Cu2TeCl6 (R-3)
functional: LDA
me*: 0.68 m_0

Ca2AlGaNb2O10 (No. 5)
functional: EV93
me*: 1.09 m_0

Cu2CdSiS4 (Pc)
functional: r2SCAN+rVV10
me*: 0.21 m_0

LiTl4F5 (I4/m)
functional: PBEsol
me*: 0.35 m_0

Sc3Tl2InSe6 (scandium thallium indium selenide) (No. 12)
functional: HISS
me*: 0.69 m_0

Al4NPAs2 (No. 6)
functional: HSE06
me*: 0.19 m_0

Y4O4I3Br (No. 8)
functional: rVV10
me*: 1.27 m_0

Na2LiNb3O6 (sodium lithium niobium oxide) (No. 8)
functional: PBEsol
remark: doubtful
me*: 1.14 m_0

RbBa2TaO5 (rubidium barium tantalum oxide) (No. 71)
functional: BLYP
remark: doubtful
me*: 1.39 m_0

In2SiGeO6 (No. 157)
functional: r2SCAN+D3(BJ)-ATM
me*: 0.30 m_0

Mg3Al2Se6 (magnesium aluminum selenide) (No. 146)
functional: rSCAN
me*: 0.25 m_0

Ag2AlAsS4 (No. 1)
functional: LDA
me*: 0.45 m_0

TiSi2C3 (No. 156)
functional: TASK
remark: doubtful
me*: 1.08 m_0

BaAs2B2O7 (No. 155)
functional: AM05
me*: 0.90 m_0

Ba2CaPbSe4 (barium calcium lead selenide) (No. 10)
functional: r2SCAN
remark: doubtful
me*: 0.46 m_0

ScGa2AlN4 (scandium gallium aluminum nitride) (No. 65)
functional: PBEsol
me*: 0.21 m_0

Ba4Pd3PtTe4 (barium palladium platinum telluride) (No. 5)
functional: r2SCAN
me*: 0.11 m_0

Na2AsH (I4mm)
functional: mTASK
me*: 0.53 m_0

CdIn2Se2Te2 (No. 5)
functional: LDA
me*: 0.07 m_0

Cd2Hg3STe4 (No. 8)
functional: mBJ
me*: 0.07 m_0

In2HfBr6 (indium hafnium bromide) (No. 12)
functional: HSE06
remark: doubtful
me*: 1.38 m_0

MgPbSSe (P-6m2)
functional: GLLB-SC
me*: 0.70 m_0

RbPbIrH6 (P3m1)
functional: rMGGAC
me*: 0.82 m_0

ZrHf2S2Se4 (No. 156)
functional: HSE06+D3(BJ)
me*: 0.54 m_0